DFT results

formula; system; theory; remark; internuclear separation at closest approach for E = 1 eV [angstrom]; internuclear separation at closest approach for E = 3 eV [angstrom]; internuclear separation at closest approach for E = 10 eV [angstrom]; internuclear separation at closest approach for E = 30 eV [angstrom]; internuclear separation at closest approach for E = 100 eV [angstrom]
neutral Tc atom interacting with a neutral Tl atom in vacuum; lowest electronic state found, head-on collision, vs. center-of-mass energy; scalar-relativistic LDA; "not checked against measurements; lacks spin-orbit coupling, which matters here"; 2.015; 1.928; 1.755; 1.523; 1.238